Calculated properties

- Zr₂ON₂ [No. 1], carbon replacing nitrogen, on the 1a site, fractional coordinates 0.98, 1.0, 0.74: HSE06 (+3/+2) thermodynamic transition level above the valence band edge 1.13 eV, (+3/+2) thermodynamic transition level below the conduction band edge 1.52 eV